Computed values

RPBE//r2SCAN+rVV10 gives the removal of one surface atom as GeO(g) on Ge(100)-(2×1), with one H on each dimer atom, after adsorbing 12.5 O per nm² (1.28 nm² cell) (remark: not checked against measurements; a rebuilt layer, which a real surface needn't reach; an upper bound) a ΔE_removal at the most favorable site found, with any ligands drawn from the surface of 3.42 eV. HSE06//r2SCAN+rVV10 predicts that the removal of one surface atom as CH4(g) on H-terminated 4H-SiC(000-1) (one H per top C atom) after adsorption of 6.1 H per nm² (lateral cell area of 0.98 nm²) (remark: not checked against measurements; a rebuilt layer, which a real surface needn't reach; an upper bound; on the hexagonally stacked one of this polytype's two terraces) has a ΔE_removal at the most favorable site found, with any ligands drawn from the surface of 3.53 eV.